SrAg(SeO₃)₂ in C2/c, at T = 600 K by DFT (r2SCAN) → median heat-carrier speed in the least thermally conductive direction 1.1 km/s, median heat-carrier lifetime in the least thermally conductive direction 4.4 ps
Ba3Sc2O5Se in P4/mmm, at 600 K by DFT (r2SCAN) → median group velocity vg of the heat carriers in the direction of maximum thermal conductivity 2.1 km/s, median relaxation time of heat-carrying phonons along the highest-κ direction 1.9 ps